DFT results

At the HSE06-D3(BJ)//r²SCAN+rVV10 level, the reaction O-GaMe2* + Me2NNH2 → O-GaMe(NHNMe2)* + CH4 (co-reactant's ligand exchange; following O-H* + GaMe3 → O-GaMe2* + CH4; the grafted Ga is bonded to one O and one OH of the surface) on (101)-oriented alpha-cristobalite SiO<sub>2</sub> with a silanol number of 4.9 OH/nm2 (all single silanols) (periodic cell with a 1.63 nm² cross section) shows a lowest unoccupied energy level of the product slab with respect to vacuum, without any gaseous by-product of -0.99 eV.

At the HSE06-D3(BJ)//r²SCAN+rVV10 level, the reaction N-H* + B(OEt)3 → N-B(OEt)2* + EtOH (first ligand exchange) on NH<sub>2</sub>/NH-terminated β-Si<sub>3</sub>N<sub>4</sub>(0001) (6.0 and 6.0 nm⁻², respectively) (periodic cell with a 1.50 nm² cross section) shows a lowest unoccupied energy level of the product slab with respect to vacuum, without any gaseous by-product of -0.77 eV.